Simulation summary

At the r2SCAN on HSE06 geometries level, a pair made of a substitutional O impurity at the N site and a substitutional B impurity at the Si site in β-Si3N4 (charge -1, spin 1/2, on the N site with 3 Si at a mean 1.74 Å, about C1 symmetry, nucleus: N with 3 Si at 1.71 to 1.74 Å, 2.86 Å from the atom with the most spin) (remark: this charge is never the stable one) shows a ¹⁴N quadrupole coupling constant e²qQ/h of -2.09 MHz and a Voronoi atomic spin population ρ of 0.038 electrons.